Simulation summary

Within GW (G0W0@PBE), TiSiO4 [Cmmm] is found to have a calculated energy band gap of 2.7 eV.
Within PBEsol, monoclinic InGaO3 [C2/m] is found to have a calculated energy band gap of 1.6 eV. Measurements on it find a band gap of 3.3 eV (β-Ga2O3 type, approximate).
Within r2SCAN, LiZn2O3 [C2/c] is found to have an a-axis length of 5.143 Å, a lattice parameter b of 8.837 Å, a unit-cell parameter c of 9.753 Å, a D_calc of 5.642 g/cm^3, a mean distance to the closest neighbouring atom of 2.054 Å and a lattice angle β of the conventional cell of 99.50 °.
Within PBE+U, SrNi2Cr2O8 [P1] is found to have a magnetization M of 0.5 μB per atom.